formula  space group  case  theory  remark  result
beta-gallium(III) oxide  -  P$_{\mathrm{O}}$, charge -1, on the O site with 3 Ga at 1.84 to 1.94 Å, atom: Ga with 3 O at 1.85 to 1.88 Å and 1 P at 2.19 Å, 2.2 Å from the defect  r2SCAN meta-GGA  -  net Bader charge on Ga in the ground state 1.59 e; Ga Bader charge variation ΔQ with respect to the perfect lattice -0.32 e
clean GaN(10-10) slab  -  surface Ga atom (bonded to 3 N, and to F of the adsorbate; level with the adsorbate-free surface's top heavy atom) beside reacted HF (split into F (on Ga) and H (on N)), coverage 1.01 per nm²  r2SCAN on r2SCAN+rVV10 geometries  other products may be lower  net Bader charge of the gallium atom in the ground state 1.75 e; Bader atomic charge q(Ga) in the core-hole final state, hole charge counted 2.11 e
IGZO (InGaZnO$_{4}$)  P2/m  N$_{\mathrm{O}}$, Ga and Zn ordered in rows, charge -1, on the O site with 2 Ga at 1.90 Å and 2 Zn at 1.99 to 2.34 Å  r2SCAN meta-GGA  -  2-atom average of the Ga net atomic charge (Bader) at 1.9 Å from the defect center 1.83 e; Bader charge of one Zn atom 1.9 Å from the defect center 1.26 e; Bader charge of one Zn atom 2.1 Å from the defect center 1.31 e; 2-atom average of the O net atomic charge (Bader) at 2.8 Å from the defect center -1.32 e; Bader charge of one O atom 2.9 Å from the defect center -1.31 e; 2-atom average of the O net atomic charge (Bader) at 3.0 Å from the defect center -1.31 e
wurtzite ZnO  P63mc  Ga on Zn's site next to N on O's site, charge 0, atom: Ga with 1 N at 1.84 Å and 3 O at 1.90 to 1.91 Å, part of the defect  r2SCAN meta-GGA  -  net Bader charge on Ga in the ground state 1.76 e
gold (Au)  Fm-3m  Ga substituting for Au at the unstable stacking fault for 1/6[11-2] slip on (111)  r2SCAN meta-GGA  -  Bader charge of Ga at the site nearest the fault plane 0.74 e; d$_{min}$(Ga–X) at the site nearest the fault plane, X = any neighboring atom 2.781 Å; gallium Bader net charge away from the fault (bulk-like site) 0.73 e; nearest-neighbor distance of Ga far from the fault 2.888 Å; relaxation volume at a bulk-like site far from the fault plane -1.5 Å^3
β-Si$_{3}$N$_{4}$ (0001) with surface densities of 6.0 nm⁻² for NH$_{2}$ and 6.0 nm⁻² for NH  -  Ga atom (bonded to 3 Cl, and to N of the surface) of intact adsorbed GaCl3, coverage 0.67 per nm²  r2SCAN on r2SCAN+rVV10 geometries  -  net Bader charge of the gallium atom in the ground state 1.64 e; Bader atomic charge q(Ga) in the core-hole final state, hole charge counted 1.94 e; extra electrons in the adsorbate's Bader volumes with the core hole relative to the ground state (overestimate of charge transfer) 0.20
0.5 ML O(3-fold hollow)/Mo(110)-(2×1)  -  Ga atom (bonded to 3 C, and to O of the surface) of intact adsorbed GaMe3, coverage 0.89 per nm²  r2SCAN on r2SCAN+rVV10 geometries  at best metastable, as a reacted form is lower  net Bader charge of the gallium atom in the ground state 1.36 e; Bader atomic charge q(Ga) in the core-hole final state, hole charge counted 1.63 e; extra electrons in the adsorbate's Bader volumes with the core hole relative to the ground state (overestimate of charge transfer) 0.43
lone gallium adatom on suspended monolayer 1H-MoS$_{2}$ with one Mo vacancy and its entire first S coordination shell of six atoms also vacant  -  where it lands  r2SCAN+rVV10  -  Q$_{B}$(Ga) -0.16 e; Hirshfeld atomic spin moment, Ga 0.02 μB; total spin magnetic moment 1 μB; r$_{min}$(Ga–Mo) 2.96 Å
clean (010)-oriented NiSi surface (Pnma convention, b shorter than a and c)  -  Ga atom (in C2H5Ga; bonded to C, and to 2 Ni of the surface) of reacted GaEt3 (split into C2H5Ga (on Ni) and 2 × C2H5 (on Si)), coverage 0.89 per nm²  r2SCAN on r2SCAN+rVV10 geometries  the thin slab distorts; the surface is metastable, as it has a lower form; other products may be lower  net Bader charge of the gallium atom in the ground state 0.69 e; Bader atomic charge q(Ga) in the core-hole final state, hole charge counted 0.56 e; extra electrons in the adsorbate's Bader volumes with the core hole relative to the ground state (overestimate of charge transfer) 1.10
zinc-blende gallium(III) phosphide  F-43m  V$_{\mathrm{P}}$, charge +1, atom: Ga with 3 P at 2.38 to 2.44 Å, 2.1 Å from the defect  r2SCAN meta-GGA  the vacancy's electrons may be shared out unevenly  net Bader charge on Ga in the ground state 0.52 e; Ga Bader charge variation ΔQ with respect to the perfect lattice -0.28 e
copper (Cu)  Fm-3m  cleavage fracture on a (111) plane decorated with Ga_Cu substitutional defects, 4.52 Ga per nm² or 1 per 4 primitive cells of the plane, neutral cell, cut between atomic planes 2.06 Å apart, with Ga in the crystal before cleaving  r2SCAN meta-GGA  -  net Bader charge of gallium 0.28 e; shortest gallium-copper distance 2.527 Å; elongation along the sheet normal 0.11 Å
clean (001) face of TiSi$_{2}$ in the C54 structure  -  Ga atom (in C2H6Ga; bonded to 2 C, and to 2 Si and 2 Ti of the surface) of reacted GaMe3 (split into C2H6Ga (on Si and Ti) and CH3 (on Si and Ti)), coverage 0.64 per nm²  r2SCAN on r2SCAN+rVV10 geometries  the thin slab distorts; the surface is metastable, as it has a lower form; other products may be lower  net Bader charge of the gallium atom in the ground state 0.62 e; Bader atomic charge q(Ga) in the core-hole final state, hole charge counted 0.43 e; extra electrons in the adsorbate's Bader volumes with the core hole relative to the ground state (overestimate of charge transfer) 1.08
clean W(110)  -  Ga atom (in C4H10Ga; bonded to 2 C, and to 4 W of the surface) of reacted GaEt3 (split into C4H10Ga (on W) and C2H5 (on W)), coverage 0.88 per nm²  r2SCAN on r2SCAN+rVV10 geometries  other products may be lower  net Bader charge of the gallium atom in the ground state 0.49 e; Bader atomic charge q(Ga) in the core-hole final state, hole charge counted 0.39 e; extra electrons in the adsorbate's Bader volumes with the core hole relative to the ground state (overestimate of charge transfer) 1.02
osmium (Os)  P6$_{3}$/mmc  Ga_Os at the (0001) I2 stacking fault  r2SCAN meta-GGA  -  Bader charge of Ga at the site nearest the fault plane 0.60 e; d$_{min}$(Ga–X) at the site nearest the fault plane, X = any neighboring atom 2.746 Å; gallium Bader net charge away from the fault (bulk-like site) 0.65 e; nearest-neighbor distance of Ga far from the fault 2.702 Å; relaxation volume at a bulk-like site far from the fault plane 0.6 Å^3
scandium trialuminide (Al$_{3}$Sc)  Pm-3m  gallium on an aluminum site at an antiphase domain boundary lying on (111), with a shift of 1/2[1-10]  r2SCAN (VASP)  -  Bader charge of Ga at the site nearest the fault plane -1.1 e; minimum Ga–Al separation for the site nearest the fault plane 2.792 Å; off-center displacement of Ga at the site closest to the fault plane 0.01 Å; gallium Bader net charge away from the fault (bulk-like site) -1.0 e; minimum Ga–Sc distance far from the fault plane 2.866 Å; Ga off-site displacement (far from the fault plane) 0.00 Å
alpha-quartz silicon dioxide  -  Ge$_{\mathrm{Si}}$-Ga$_{\mathrm{Si}}$ associate, charge -1, atom: Ga with 4 O at 1.81 to 1.83 Å, part of the defect  r2SCAN meta-GGA  -  net Bader charge on Ga in the ground state 1.99 e
one Ga adatom on free-standing monolayer h-BN carrying a single Stone-Wales defect  -  where it lands from below  r2SCAN+rVV10  the atom heals the defect  Q$_{B}$(Ga) 0.34 e; Hirshfeld atomic spin moment, Ga 0.41 μB; total spin magnetic moment 1 μB; r$_{min}$(Ga–N) 2.48 Å; r$_{min}$(Ga–B) 2.54 Å
silicon carbide (SiC)  P6$_{3}$mc  gallium occupying the silicon site at a triple Shockley fault with (5,3) stacking on the (0001) plane, 4H polytype, Zhdanov numbers counted towards the Si face, charge -1  r2SCAN (VASP)  -  Bader charge of Ga at the site nearest the fault plane 1.3 e; minimum Ga–C separation for the site nearest the fault plane 1.993 Å; off-center displacement of Ga at the site closest to the fault plane 0.00 Å; gallium Bader net charge away from the fault (bulk-like site) 1.3 e; minimum Ga–C distance far from the fault plane 1.995 Å; Ga off-site displacement (far from the fault plane) 0.00 Å
silicon (Si)  Fd-3m  Si-site Ga at the (111) ESF, charge -1  r2SCAN (VASP)  -  Bader charge of Ga at the site nearest the fault plane 0.1 e; minimum Ga–Si separation for the site nearest the fault plane 2.374 Å; off-center displacement of Ga at the site closest to the fault plane 0.00 Å; gallium Bader net charge away from the fault (bulk-like site) 0.1 e; minimum Ga–Si distance far from the fault plane 2.376 Å; Ga off-site displacement (far from the fault plane) 0.00 Å
TiAl3  I4/mmm  Ga migration by the vacancy mechanism, on Al's site, paired with a vacancy of Al  r2SCAN meta-GGA  -  Q$_{B}$(Ga, TS) from Bader charge analysis -1.12 e; magnetic moment of Ga at the transition state 0.0 μB; relaxation volume ΔV$_{rel}$ at the transition state -1.9 Å^3; nearest gallium-aluminum distance at the transition state 2.67 Å; nearest gallium-titanium distance at the transition state 2.83 Å
alpha-Al2O3  R-3c  Ga on Al's site next to a vacancy of Al, charge -3, atom: Ga with 6 O at 1.80 to 2.18 Å, part of the defect  r2SCAN meta-GGA  -  net Bader charge on Ga in the ground state 1.99 e
zinc-blende gallium(III) arsenide  F-43m  V$_{\mathrm{As}}$-B$_{\mathrm{Ga}}$ associate, charge +1  r2SCAN meta-GGA  the vacancy's electrons may be shared out unevenly  3-atom average of the Ga net atomic charge (Bader) at 4.8 Å from the defect center 0.66 e
ruthenium aluminide (RuAl)  Pm-3m  gallium on a ruthenium site at an antiphase domain boundary lying on (112), with a shift of 1/2[11-1], after sliding sideways from the ideal structure  r2SCAN meta-GGA  -  Bader charge of Ga at the site nearest the fault plane -0.17 e; d$_{min}$(Ga–X) at the site nearest the fault plane, X = any neighboring atom 2.555 Å; gallium Bader net charge away from the fault (bulk-like site) -0.52 e; nearest-neighbor distance of Ga far from the fault 2.693 Å; relaxation volume at a bulk-like site far from the fault plane 2.6 Å^3
one Ga atom on free-standing monolayer 1H-NbS2 with two S vacancies, one in each face and as close as they can be  -  where it lands  rev-vdW-DF2  -  Q$_{B}$(Ga) 0.40 e; Hirshfeld atomic spin moment, Ga 0.00 μB; total spin magnetic moment 0 μB; r$_{min}$(Ga–S) 2.45 Å; r$_{min}$(Ga–Nb) 2.73 Å
ruthenium metal (Ru)  Fm-3m  Ga_Ru at the (111) CTB  r2SCAN meta-GGA  -  Bader charge of Ga at the site nearest the fault plane 0.42 e; d$_{min}$(Ga–X) at the site nearest the fault plane, X = any neighboring atom 2.681 Å; gallium Bader net charge away from the fault (bulk-like site) 0.39 e; nearest-neighbor distance of Ga far from the fault 2.72 Å; relaxation volume at a bulk-like site far from the fault plane 1.2 Å^3
InP  F-43m  Ga on In's site at the antiphase boundary on (110), after sliding sideways from the ideal structure, charge 0  r2SCAN meta-GGA  -  Bader charge of Ga at the site nearest the fault plane 0.62 e; d$_{min}$(Ga–X) at the site nearest the fault plane, X = any neighboring atom 2.393 Å; gallium Bader net charge away from the fault (bulk-like site) 0.93 e; nearest-neighbor distance of Ga far from the fault 2.404 Å; relaxation volume at a bulk-like site far from the fault plane -11.9 Å^3
isolated Ga atom on defective free-standing ML 1T-PtS$_{2}$ (one V_S, upper S sublayer)  -  where it lands from below  r2SCAN+rVV10  -  Q$_{B}$(Ga) 0.65 e; Hirshfeld atomic spin moment, Ga 0.00 μB; total spin magnetic moment 1 μB; r$_{min}$(Ga–S) 2.64 Å; r$_{min}$(Ga–Pt) 2.95 Å